Task: estimate the MACE-MPA-0 (machine-learned potential) result for a neutral Ta vacancy defect (Vac$_{Ta}$) in TaTi$_{2}$Si$_{3}$ [P2/m] (36-atom cell, μ$_{i}$ = μ$_{i}$(pure element)).
Answer: formation energy 1.28 eV

Q: What does PBEsol give for a neutral P-on-As antisite defect (P$_{As}$) (site 4 of 5) in ordered In$_{0.875}$Ga$_{0.125}$P$_{0.375}$As$_{0.625}$ [P1] (32-atom cell, μ$_{i}$ = μ$_{i}$(pure element))?
A: The formation energy is -0.03 eV.

Q: What does LDA give for a neutral S vacancy defect (Vac$_{S}$) (site 3 of 8) in ordered Cd$_{0.375}$Hg$_{0.5}$Zn$_{0.125}$S [Pm] (32-atom cell, μ$_{i}$ = μ$_{i}$(pure element)) (remark: doubtful: it includes the strain energy of another functional's geometry)?
A: The formation energy is 2.66 eV.

Q: What does r2SCAN give for a neutral N vacancy defect (Va$_{N}$) (site 1 of 6) in TiVW$_{4}$N$_{6}$ [Pm] (24-atom cell, μ$_{i}$ = μ$_{i}$(pure element))?
A: The formation energy is 1.48 eV.

Task: estimate the PBEsol result for a neutral F vacancy defect (Vac$_{F}$) in Ba$_{2}$Fe$_{2}$OSe$_{2}$F$_{2}$ [I4/mmm] (36-atom cell, μ$_{i}$ = μ$_{i}$(pure element)).
Answer: formation energy 4.97 eV

Task: estimate the r2SCAN+D3(BJ) result for a neutral O vacancy defect (Vac$_{O}$) (site 3 of 4) in CuI$_{2}$O$_{6}$ [P2$_{1}$/m] (36-atom cell, μ$_{i}$ = μ$_{i}$(pure element)).
Answer: formation energy 1.94 eV

Task: estimate the HSE06 result for the neutral H interstitial (H$_{i}$) in CsNa$_{2}$P [Pmmn] (32-atom cell, μ$_{i}$ = μ$_{i}$(pure element)) (remark: doubtful: it includes the strain energy of another functional's geometry).
Answer: formation energy 0.53 eV

Task: estimate the LDA result for a neutral Se interstitial (Se$_{i}$) in Pb$_{3}$SnSSe$_{3}$ [Amm2] (32-atom cell, μ$_{i}$ = μ$_{i}$(pure element)) (remark: doubtful: it includes the strain energy of another functional's geometry).
Answer: formation energy 0.80 eV

Q: What does BEEF-vdW give for a neutral As interstitial (As$_{i}$) in La$_{6}$AsP$_{2}$Se$_{3}$ [C2/m] (36-atom cell, μ$_{i}$ = μ$_{i}$(pure element)) (remark: doubtful: it includes the strain energy of another functional's geometry)?
A: The formation energy is 1.99 eV.

Q: What does r2SCAN+D3(BJ) give for a neutral Cd vacancy defect (Vac$_{Cd}$) (site 3 of 3) in ordered Mg$_{0.25}$Cd$_{0.75}$S$_{0.75}$Se$_{0.25}$ [P3m1] (32-atom cell, μ$_{i}$ = μ$_{i}$(pure element)) (remark: doubtful: it includes the strain energy of another functional's geometry)?
A: The formation energy is 4.06 eV.

Q: What does LDA give for a neutral Ag-on-Se antisite (site 1 of 2) in RbAg3Se2 [C2/m] (36-atom cell, from the pure elements) (remark: doubtful: it includes the strain energy of another functional's geometry)?
A: The formation energy is 2.02 eV.

Task: estimate the HSE06 result for a neutral O vacancy (next to 4 La) in La3Y2LuO9 [P3m1] (45-atom cell, from the pure elements) (remark: doubtful: it includes the strain energy of another functional's geometry).
Answer: formation energy 6.62 eV

Task: estimate the r2SCAN+rVV10 result for a neutral Sc vacancy defect (Vac$_{Sc}$) (6-fold site) in Sc$_{3}$Ni$_{4}$Ge$_{4}$ [Immm] (33-atom cell, μ$_{i}$ = μ$_{i}$(pure element)).
Answer: formation energy 3.51 eV

Q: What does optPBE-vdW give for a neutral Y vacancy defect (Vac$_{Y}$) (14-fold site) in ordered Y$_{2}$AgIn$_{0.5}$Ga$_{0.5}$ [R$\bar{3}$m] (32-atom cell, μ$_{i}$ = μ$_{i}$(pure element)) (remark: doubtful: it includes the strain energy of another functional's geometry)?
A: The formation energy is 1.76 eV.

Q: What does PET-MAD-S 1.6 (machine-learned potential) give for a neutral Pd vacancy defect (Vac$_{Pd}$) (site 2 of 5) in Sc$_{3}$Pd$_{12}$Sb [P4/mmm] (32-atom cell, μ$_{i}$ = μ$_{i}$(pure element))?
A: The formation energy is 1.08 eV.

Q: What does PBEsol give for a neutral Ti vacancy in TiIr2Cu [P4/mmm] (32-atom cell, from the pure elements)?
A: The formation energy is 4.68 eV.

Task: estimate the PBEsol result for a neutral Y-on-Ag antisite defect (Y$_{Ag}$) in Sr$_{2}$YAgSe$_{4}$ [P2/m] (32-atom cell, μ$_{i}$ = μ$_{i}$(pure element)).
Answer: formation energy -3.27 eV

Task: estimate the r2SCAN+D3(BJ)-ATM result for a neutral As vacancy defect (Vac$_{As}$) in B$_{4}$P$_{2}$AsSb [R3m] (72-atom cell, μ$_{i}$ = μ$_{i}$(pure element)) (remark: doubtful: it includes the strain energy of another functional's geometry).
Answer: formation energy 5.68 eV

Q: What does PET-OMat-S (machine-learned potential) give for a neutral Si-on-Ni antisite defect (Si$_{Ni}$) in Nb$_{2}$Ni$_{3}$Si [R$\bar{3}$m] (24-atom cell, μ$_{i}$ = μ$_{i}$(pure element))?
A: The formation energy is -1.36 eV.

Task: estimate the vdW-DF2 result for a neutral Y vacancy in Y12Ni6Sn [Im-3] (38-atom cell, from the pure elements) (remark: doubtful: it includes the strain energy of another functional's geometry).
Answer: formation energy 1.75 eV

Task: estimate the PET-OMAD-S (machine-learned potential) result for a neutral Ba vacancy defect (Vac$_{Ba}$) in BaPt$_{2}$P$_{2}$ [I4/mmm] (25-atom cell, μ$_{i}$ = μ$_{i}$(pure element)).
Answer: formation energy 3.92 eV

Task: estimate the BEEF-vdW result for a neutral O vacancy defect (Vac$_{O}$) in Hg$_{2}$NiTeO$_{6}$ [R$\bar{3}$] (40-atom cell, μ$_{i}$ = μ$_{i}$(pure element)) (remark: not the ground state; doubtful: it includes the strain energy of another functional's geometry).
Answer: formation energy 1.84 eV

Task: estimate the PBEsol result for a neutral Ni-on-Hf antisite in Hf3Rh3Ni2B [P-62m] (27-atom cell, from the pure elements).
Answer: formation energy 2.18 eV

Q: What does HSE06 give for a neutral Ba vacancy defect (Vac$_{Ba}$) (site 1 of 2) in Ba$_{2}$AgCu [R3m] (28-atom cell, μ$_{i}$ = μ$_{i}$(pure element)) (remark: doubtful: it includes the strain energy of another functional's geometry)?
A: The formation energy is 1.71 eV.